First-principles data

formula  space group  system  functional  shortest Mo–Ga separation, defect charge +2 [Å]  shortest Mo–Ga separation, defect charge +1 [Å]  shortest Mo–Ga separation, defect charge 0 [Å]
Ga3AlP4  P-43m  interstitial Mo, an ordered alloy  DFT (r2SCAN)  2.54  2.54  2.50